crystal & system & functional & remark & transition level below conduction band (+1/0) [eV] & transition level below conduction band (0/-1) [eV] & transition level above valence band (+1/0) [eV] & transition level above valence band (0/-1) [eV] \\
\hline
nitrogen substituting for oxygen in amorphous InGaZnO$_4$ with a low density of 5.24 g/cm³ & in place of an O atom that had two Ga neighbors at 1.84 and 1.84 Å and one Zn neighbor at 2.04 Å & r²SCAN & a learned potential made the glass; not checked against measurements, and a related check on crystals missed; a single hole may be bound too weakly; one site in one model & 0.90 & 0.20 & 0.45 & 1.15 \\